According to HSE06 on r2SCAN geometries, an O atom (bonded to 2 Ga and 1 Zn at 1.82 to 1.96 Å) in amorphous Ga-Zn-O with Ga:Zn = 2:1 (defect-free, quenched sample 6) (remark: such values missed their lab check; a learned potential made the glass) has a ¹⁷O NMR quadrupolar coupling parameter C_Q of 6.10 MHz.

At the HSE06 on r2SCAN geometries level, an O atom (bonded to 2 In and 1 Ga; 2.72 Å from the defect) at an O vacancy holding one H (charge -1; as H on metal; the missing O was bonded to 2 In and 2 Ga; nearest metals In at 1.9 Å, Ga at 1.9 Å, Ga at 2.1 Å, In at 2.6 Å and Ga at 3.5 Å) in amorphous In-Ga oxide (In:Ga = 2:1) (remark: such values missed their lab check; a learned potential made the glass; metals trap two of the electrons, and in HSE06 such forms are almost never as stable as charge +1) shows a ¹⁷O NMR quadrupolar coupling parameter C_Q of 5.74 MHz.

At the r2SCAN level, an O atom (bonded to 3 Ga; 2.84 Å from the defect) at an O vacancy with one H 3.2 Å away (charge -1; as H on metal; the missing O was bonded to 3 Ga; the metals nearest to the vacant site are Ga at 1.6 Å, In at 1.8 Å, Ga at 2.1 Å, Ga at 3.1 Å and Ga at 3.4 Å) in amorphous In-Ga oxide (In:Ga = 1:5) (remark: such values missed their lab check; a learned potential made the glass; metals trap two of the electrons, and in HSE06 such forms are almost never as stable as charge +1) shows a ¹⁷O NMR quadrupolar coupling parameter C_Q of 6.67 MHz and an electric-field-gradient (EFG) asymmetry η of 0.58.

At the HSE06 on r2SCAN geometries level, an O atom (bonded to 2 In and 2 Zn at 2.00 to 2.20 Å) in amorphous In-Zn oxide (In:Zn = 1:2) (defect-free, quenched sample 7) (remark: such values missed their lab check; a learned potential made the glass) shows a ¹⁷O NMR quadrupolar coupling parameter C_Q of -2.99 MHz.